First-principles data

compound  space group  case  functional  remark  m_e* [m₀]
HfTi3O8  Cmmm  -1.5% biaxial strain in the (100) plane  GFN1-xTB (tight binding)  doubtful  3.86
Ba2 O9 Pb1 Zr3  P4/mmm  -  GGA-PBEsol  doubtful  0.58